First-principles data

At the ωB97X-D3(BJ) level, gaseous PhCHO⁺ (doublet, cation of: benzaldehyde) shows a Hirshfeld partial charge on oxygen of -0.16 e, a minimum Hirshfeld group charge q(CH) of 0.11 e, a most positive Hirshfeld charge on a single CH group of 0.25 e, a Hirshfeld charge q of the C atom without C–H bonds of 0.06 e, a Hirshfeld atomic spin population of oxygen of 0.06 and a minimum Hirshfeld spin population of an individual CH moiety of -0.01.
At the ωB97X-D3(BJ) level, gaseous OF2⁺ (doublet, cation of: oxygen difluoride) shows a Hirshfeld partial charge on oxygen of 0.46 e, a Hirshfeld partial charge on each fluorine atom of 0.27 e, a Hirshfeld atomic spin population of oxygen of 0.60 and a Hirshfeld spin population ρ_spin of each F of 0.20.
According to ωB97X-D3(BJ), gaseous IO⁻ (singlet, anion of: iodine monoxide) has a Hirshfeld partial charge on oxygen of -0.63 e and a Hirshfeld partial charge on iodine of -0.37 e.